Simulation summary

According to r²SCAN+rVV10, CaSnS$_2$ (P4/mmm, #123) (under biaxial strain of -1.5% in the (001) plane) has an E(ε) − E(0) of 5.618 meV/atom and an average of the two in-plane principal stresses (tension taken as positive) of -2.651 GPa.